* Sc3Ge [Pm-3m, No. 221]: PBE maximum magnetic moment on an individual atom 0.46 μ_B, magnetization 0.27 T, absolute spin polarisation at the Fermi level 26 %, FM stabilisation energy against the most favourable competing order 16 meV per magnetic atom
* As2SeS2 [Pmn21, No. 31]: r2SCAN+rVV10 magnetic moment per atom 0.0 μ_B/atom
* Y2Mg4Ga2Si [Pmc21]: r2SCAN enthalpy of formation -0.5 eV per atom
* TlNiF4 [I41/a]: CAM-B3LYP computed energy gap at the CAM-B3LYP level 5.15 eV
* Ir3CuSn4 [I-42m]: r2SCAN ρ 9.09 g/cc, E_compound − E_competing phases 691 meV atom⁻¹, cohesive energy per atom 4.34 eV per atom, total DOS at the Fermi energy 0.45 per eV per atom
* AgCoF6 [P-1]: r2SCAN+U enthalpy of formation -1.6 eV per atom
* K4Cu4AlF15 [P4/m]: r2SCAN ρ 3.76 g/cc, E_compound − E_competing phases 29 meV atom⁻¹, cohesive energy per atom 4.10 eV per atom
* CoBeB [Pna21, No. 33]: r2SCAN enthalpy of formation -0.1 eV per atom